Simulation summary

| compound | space group | method | average DOS within approximately ±0.4 eV of the Fermi level [states/eV per atom] |
|---|---|---|---|
| BiSn₅In₂Ni₄ | P4̄2m | DFT (LDA) | 0.434 |